First-principles data

Within LDA, a sheet of ZrSnS2Se2 (Pm) (1 layer) (remark: doubtful) is found to have a work function of 6.09 eV.